DFT results

Formula & Case & Method & Remark & Equilibrium As-H bond length, charge state 0 [angstrom] & As-H stretch harmonic vibrational frequency in the 0 charge state [1/cm] & Anharmonic arsenic-hydrogen stretching wavenumber, charge 0 [1/cm] & Harmonic As–deuterium stretch wavenumber, q = 0 [1/cm] & Anharmonic stretch wavenumber of the As-D bond, charge 0 [1/cm] \\
\hline
V_O–2H complex near the Al2O3/As-terminated In0.5Ga0.5As(001) interface & depth 1.0 Å into a-Al2O3 above interface 1, the upper In0.5Ga0.5As(001) face with As termination & r2SCAN & one site in one model; this method missed its lab check & 1.496 & 2285 & 2213 & 1627 & 1590 \\